Calculated properties

formula, space group, functional, result
Sr2CoCuSn4, Amm2, r²SCAN, ρλ along the worst axis 89.7 ×10⁻¹⁶ Ω m²
Zr3Ti2TaN6, C2/m, r²SCAN, CIELAB lightness L* 93; a* value -2; colour coordinate b* 12; C* value in CIELAB color space 13